With MACE-MPA-0 (machine-learned potential), we obtain for a copper atom occupying a magnesium lattice site (CuMg) in β-Mg2Si (1 in every 32 substituted) a substitutional energy of 0.6 eV.